Simulation summary

r2SCAN gives Zn incorporated on the Ag sublattice (Zn_{Ag}) (next to 9 Ag and 3 Au) in hexagonal AuAg5 (P-62m) (1 of 30 replaced) (remark: doubtful) a DOS within ~0.4 eV of EF of 0.281 states/eV per atom.
BEEF-vdW gives In incorporated on the Ti sublattice (In_{Ti}) in cubic titanium trialuminide (1 of 8 replaced) a DOS within ~0.4 eV of EF of 0.552 states/eV per atom.
HISS predicts that Sr incorporated on the La sublattice (Sr_{La}) (12-fold site) in tetragonal MgLaSn2 (I-42m) (1 of 8 replaced) has a DOS within ~0.4 eV of EF of 0.232 states/eV per atom.
HSEsol predicts that a neutral vacant Nb site (Va_{Nb}) in cubic NbPdCu4 (F-43m) (supercell of 24 atoms) has a DOS within ~0.4 eV of EF of 0.316 states/eV per atom.
HSE06 predicts that Co incorporated on the Ni sublattice (Co_{Ni}) in cubic ZrNi4In (F-43m) (1 of 16 replaced) has a DOS within ~0.4 eV of EF of 0.569 states/eV per atom.
LDA predicts that antiperovskite Fe3PtN has a DOS within ~0.4 eV of EF of 1.082 states/eV per atom, a spin polarization P close to the Fermi level of -25.82 % and a largest local spin magnetic moment μ_spin of 2.146 Bohr magnetons.
PBEsol gives Te incorporated on the P sublattice (Te_{P}) (4-fold site) in tetragonal Sr2Pd4P3 (I-4m2) (1 of 15 replaced) a DOS within ~0.4 eV of EF of 0.411 states/eV per atom.
r²SCAN-L gives trigonal In3Au3PdSn2 (P3m1) a DOS within ~0.4 eV of EF of 0.356 states/eV per atom.
r²SCAN+SOC predicts that ZnInGeAs3 (Cm) has a DOS within ~0.4 eV of EF of 0.044 states/eV per atom.
rev-vdW-DF2 gives a neutral vacant Te site (Va_{Te}) (next to 1 La and 5 Y) in orthorhombic LaY3Te4 (Cmmm) (supercell of 48 atoms) a DOS within ~0.4 eV of EF of 0.611 states/eV per atom.
r2SCAN predicts that orthorhombic ZrCuGa (Pnma) has a DOS within ~0.4 eV of EF of 0.649 states/eV per atom.
PBEsol predicts that a neutral vacant Rh site (Va_{Rh}) in tetragonal Mg2Rh (I4/mmm) (supercell of 27 atoms) has a DOS within ~0.4 eV of EF of 0.363 states/eV per atom.
r²SCAN+rVV10 predicts that Cu incorporated on the Co sublattice (Cu_{Co}) in rhombohedral CoNi (R-3m) (x_Cu = 5.56%) has a DOS within ~0.4 eV of EF of 0.994 states/eV per atom, a spin polarization P close to the Fermi level of -70.89 %, a total spin magnetic moment of the cell of 43.57 Bohr magnetons and a largest local spin magnetic moment μ_spin of 1.935 Bohr magnetons.
r2SCAN predicts that Ga incorporated on the In sublattice (Ga_{In}) in tetragonal Sc3AuIn2 (P4/mmm) (1 of 8 replaced) has a DOS within ~0.4 eV of EF of 0.733 states/eV per atom.
HSE06 gives Ga incorporated on the In sublattice (Ga_{In}) in cubic Pt7In (Fm-3m) (1 of 8 replaced) a DOS within ~0.4 eV of EF of 0.918 states/eV per atom.
r2SCAN predicts that rhombohedral HfNb2Cr2N5 (R3m) (remark: doubtful: the cells may differ in a second way, such as a distortion that only some of them made, so their differences needn't come from the stated change) has a DOS within ~0.4 eV of EF of 0.375 states/eV per atom and a spin polarization P close to the Fermi level of 12.98 %.
PBEsol predicts that Cd incorporated on the In sublattice (Cd_{In}) in cubic In3Te4 (P-43m) (1 of 12 replaced) has a DOS within ~0.4 eV of EF of 0.400 states/eV per atom.
r²SCAN+rVV10 predicts that a neutral Fe antisite on the Al site (Fe_{Al}) in tetragonal Fe4CoAl (P4/mmm) (supercell of 24 atoms) has a DOS within ~0.4 eV of EF of 0.561 states/eV per atom, a spin polarization P close to the Fermi level of -44.99 %, a total spin magnetic moment of the cell of 51.57 Bohr magnetons and a largest local spin magnetic moment μ_spin of 2.922 Bohr magnetons.
HSE06 predicts that hexagonal HfNi3Ge2 (P63/mmc) has a DOS within ~0.4 eV of EF of 0.410 states/eV per atom.
PBEsol gives a neutral Pd antisite on the Ga site (Pd_{Ga}) in tetragonal MnPd2Ga (P4/mmm) (supercell of 32 atoms) a DOS within ~0.4 eV of EF of 0.463 states/eV per atom, a spin polarization P close to the Fermi level of -47.44 %, a total spin magnetic moment of the cell of 35.65 Bohr magnetons and a largest local spin magnetic moment μ_spin of 3.966 Bohr magnetons.
MS-PBEl predicts that neutral interstitial O (O_{i}) in orthorhombic Zr4CO (Pnc2) (supercell of 24 atoms) has a DOS within ~0.4 eV of EF of 0.627 states/eV per atom.
r2SCAN gives Au substituting for Ni in FePt2Ni (P4/mmm) (1 in 8) a DOS within ~0.4 eV of EF of 0.654 states/eV per atom, a spin polarization P close to the Fermi level of -58.52 %, a total spin magnetic moment of the cell of 40.43 Bohr magnetons and a largest local spin magnetic moment μ_spin of 3.518 Bohr magnetons.
HSE06 gives Ti8Al4C3N (P2/m) a DOS within ~0.4 eV of EF of 0.289 states/eV per atom.
HSEsol predicts that Sb substituting for Sn in Ti5Sn3 (P63/mcm) (1 in 12) has a DOS within ~0.4 eV of EF of 0.509 states/eV per atom.
r2SCAN gives Ag substituting for Ta in TaIrSi (Pnma) (1 in 8) a DOS within ~0.4 eV of EF of 0.370 states/eV per atom.
HSE06 predicts that a neutral vacant Cu site (Va_{Cu}) in tetragonal Cu2SiTe4 (I-42m) (supercell of 35 atoms) has a DOS within ~0.4 eV of EF of 0.546 states/eV per atom.
HSE06 gives a neutral Ca vacancy (site 2 of 3) in Ca5Y3S8 (R-3m) (32-atom cell) a DOS within ~0.4 eV of EF of 0.217 states/eV per atom.
HISS gives S incorporated on the B sublattice (S_{B}) (site 2 of 3) in tetragonal yttrium tetraboride (P4/mbm) (x_S = 6.25%) a DOS within ~0.4 eV of EF of 0.131 states/eV per atom.
PBEsol gives neutral interstitial Bi (Bi_{i}) in hexagonal Ca5Bi3O12 (P-62m) (supercell of 40 atoms) a DOS within ~0.4 eV of EF of 0.154 states/eV per atom.
PBEsol gives triclinic Mg5Zn4Al4 (P-1) a DOS within ~0.4 eV of EF of 0.395 states/eV per atom.
HSE06 predicts that a neutral vacant Pd site (Va_{Pd}) in rhombohedral Pd3Tl2Se2 (R-3m) (supercell of 28 atoms) has a DOS within ~0.4 eV of EF of 0.372 states/eV per atom.
r²SCAN+SOC predicts that a neutral vacant Sr site (Va_{Sr}) in trigonal SrMgPt2Si2 (P-3m1) (supercell of 54 atoms) has a DOS within ~0.4 eV of EF of 0.388 states/eV per atom.